Calculated properties

hydrogen interstitial (H_i) in a-In-Ga-Mg-O with In:Ga:Mg = 1:1:1, 154-atom supercell, sample 6 by DD-PBE0 (remark: a learned potential made the glass; the activation energy is too high, to judge by measurements on In-Ga-Zn oxides) => minimax barrier for long-range diffusion starting at the lowest-energy site, charge state +1 1.32 eV
H_i defect in amorphous Sn-Zn oxide, cation ratio Sn:Zn = 1:2, 154-atom supercell, sample 4 by DD-PBE0 (remark: a learned potential made the glass; the activation energy is too high, to judge by measurements on In-Ga-Zn oxides) => minimax barrier for long-range diffusion starting at the lowest-energy site, charge state +1 1.05 eV
H_i defect in amorphous Sn-Zn oxide, cation ratio Sn:Zn = 1:1, 155-atom supercell, sample 4 by HISS (remark: a learned potential made the glass; the activation energy is too high, to judge by measurements on In-Ga-Zn oxides) => minimax barrier for long-range diffusion starting at the lowest-energy site, charge state +1 1.49 eV